Simulation summary

At the GGA-PBE level, ScYGaN3 (space group P3m1) shows an electron effective mass of 0.37 m_e.

According to GGA-PBE, 2H-Si0.5Ge0.5 (-2.4% biaxial strain parallel to (0001), zero out-of-plane strain) has an electron effective mass of 0.26 m_e.

At the GGA-PBEsol level, rock-salt calcium sulphide shows an electron effective mass of 0.40 m_e.

At the PBEsol+D3(BJ) level, CaBe2P2 (space group P-3m1) shows an electron effective mass of 0.42 m_e.

According to PBE+D3(BJ), cesium calcium hydride (CsCaH3) (space group Pm-3m) has an electron effective mass of 0.45 m_e.

At the revTPSS level, cubic rubidium selenide (-2.25% biaxial strain parallel to (001), zero out-of-plane strain) shows an electron effective mass of 0.33 m_e.

According to optB86b-vdW, BeCdSSe (space group P3m1) ((0001) in-plane biaxial strain of -0.75%) has an electron effective mass of 0.15 m_e.

According to BLYP, pyrite-type magnesium ditelluride (space group Pa-3) (remark: doubtful) has an electron effective mass of 0.66 m_e.